Simulation summary

GGA-PBEsol predicts that orthorhombic TiMo in Cmmm, orthorhombic (biaxial ε∥ = -1%, (001) plane) has an electronic density of states near the Fermi level (within about 0.2 eV) of 1.262 states/eV per atom and an average Fermi velocity of 4.292 10⁵ m/s.
GGA-PBEsol predicts that tetragonal BaAu2Se2 in I4/mmm, tetragonal (remark: doubtful) has an electronic density of states near the Fermi level (within about 0.2 eV) of 0.050 states/eV per atom.
GGA-PBEsol gives orthorhombic TaW in Cmmm, orthorhombic (-3% axial strain in the [100] direction) an electronic density of states near the Fermi level (within about 0.2 eV) of 0.662 states/eV per atom, an average Fermi velocity of 7.020 10⁵ m/s, a strain energy of 13.59 meV per atom and a uniaxial stress (+ tensile, − compressive) of -9.037 GPa.
optB86b-vdW predicts that Zr3TiSi4 in Pm (-2% uniaxial strain along [010]) has an electronic density of states near the Fermi level (within about 0.2 eV) of 0.301 states/eV per atom.
RPBE predicts that TiN (fixed HfN cell) has an electronic density of states near the Fermi level (within about 0.2 eV) of 0.600 states/eV per atom and an average Fermi velocity of 5.354 10⁵ m/s.
DFT-LDA gives gamma-CuTi-type ZrAg an electronic density of states near the Fermi level (within about 0.2 eV) of 0.546 states/eV per atom and an average Fermi velocity of 5.101 10⁵ m/s.
GGA-PBE predicts that rhombohedral CoAl2B6 in R-3m, rhombohedral (remark: not the ground state) has an electronic density of states near the Fermi level (within about 0.2 eV) of 0.338 states/eV per atom, a spin polarization ratio near the Fermi energy of -45.99 % and a maximum local spin moment of 1.492 μ_B.
GGA-PBE gives Ga2NP in P3m1 (-2.4% biaxial strain in the (0001) plane) an electronic density of states near the Fermi level (within about 0.2 eV) of 0.086 states/eV per atom.